Simulation summary

orthorhombic ordered Si₀.₅Sn₀.₅ (Pmma) (+1.5% biaxial strain in the (001) plane, other dimensions held) was studied in GFN1-xTB (tight binding), where its energy relative to the unstrained cell equals 5.448 meV/atom and its mean in-plane stress, positive in tension equals 2.134 GPa.

hexagonal titania (P6₂22) (-1.5% biaxial strain in the (11-20) plane) was studied in GFN1-xTB (tight binding), where its energy relative to the unstrained cell equals 1.926 meV/atom and its mean in-plane stress, positive in tension equals -1.190 GPa.

h-boron nitride (-1% uniaxial strain along [11-20]) was studied in LDA, where its energy relative to the unstrained cell equals 2.353 meV/atom and its uniaxial stress, positive in tension equals -8.748 GPa.

A 2D sheet of ordered MoS₀.₅Se₁.₅ (-3% uniaxial strain along a shortest lattice vector) was studied in GGA-PBEsol, where its energy relative to the unstrained cell equals 11.38 meV/atom and its uniaxial stress, positive in tension equals -4.063 N/m.

A sheet of In2Ga2SSe3 (-1.5% biaxial strain in its plane) was studied in PET-OMat-S (machine-learned potential), where its energy relative to the unstrained cell equals 3.557 meV/atom and its mean in-plane stress, positive in tension equals -1.192 N/m.

Within MACE-MPA-0 (machine-learned potential), monoclinic AuCuSnBi (P2/m) (+1.6% uniaxial strain along [010]) is found to have an energy relative to the unstrained cell of 0.776 meV/atom and a uniaxial stress, positive in tension of 0.685 GPa.

tetragonal SrCa₃Hg₂Sn₂ (P4̄m2) (+3% uniaxial strain along [001]) was studied in PET-MAD-S 1.6 (machine-learned potential), where its energy relative to the unstrained cell equals 6.651 meV/atom and its uniaxial stress, positive in tension equals 2.426 GPa.

A 2D sheet of WSSe (-2% biaxial strain in its plane) was studied in PET-OMat-S (machine-learned potential), where its energy relative to the unstrained cell equals 12.24 meV/atom and its mean in-plane stress, positive in tension equals -3.326 N/m.

Within GGA-PBEsol, monoclinic Y₂GeSiO₇ (Cm) (+2% biaxial strain in the (001) plane, other dimensions held) is found to have an energy relative to the unstrained cell of 9.634 meV/atom and a mean in-plane stress, positive in tension of 5.838 GPa.

Within GGA-PBE, tetragonal ordered Sn₀.₅Si₀.₅C (P4̄m2) (+1.6% biaxial strain in the (001) plane) is found to have an energy relative to the unstrained cell of 6.052 meV/atom and a mean in-plane stress, positive in tension of 4.560 GPa.

Within GGA-PBEsol, NiAl (C2/m) (+2% biaxial strain in the (010) plane) is found to have an energy relative to the unstrained cell of 7.573 meV/atom and a mean in-plane stress, positive in tension of 4.969 GPa.

Within SevenNet-0+D3(BJ) (machine-learned potential), trigonal ordered WSe₁.₇₅Te₀.₂₅ (P3m1) (+3% biaxial strain in the (0001) plane, other dimensions held) is found to have an energy relative to the unstrained cell of 25.30 meV/atom and a mean in-plane stress, positive in tension of 6.103 GPa.

Within r²SCAN, PbFCl-type CaFCl (+3.6% biaxial strain in the (100) plane, other dimensions held) is found to have an energy relative to the unstrained cell of 14.66 meV/atom and a mean in-plane stress, positive in tension of 3.774 GPa.

Within MACE-MPA-0+D3(BJ) (machine-learned potential), trigonal InGa₃TeSe₃ (P3m1) (+2% biaxial strain in the (0001) plane) is found to have an energy relative to the unstrained cell of 5.399 meV/atom and a mean in-plane stress, positive in tension of 1.545 GPa.

In2GaN3 (Pm) (+1.2% uniaxial strain along [010]) was studied in PET-OMat-S (machine-learned potential), where its energy relative to the unstrained cell equals 1.164 meV/atom and its uniaxial stress, positive in tension equals 2.111 GPa.

Within GGA-PBEsol, NbTiV2Si4 (Pmmm) (-1% biaxial strain in the (010) plane) (remark: doubtful) is found to have an energy relative to the unstrained cell of 2.860 meV/atom.